Calculated properties

| Formula | Method | Remark | Binding energy of the free neutral atom to the sheet (positive if bound) [eV] |
|---|---|---|---|
| Ni/2H-WS2 (adatom on a free-standing monolayer, εxx = εyy = +4%) | HSE06 | not checked against measurements | 1.80 |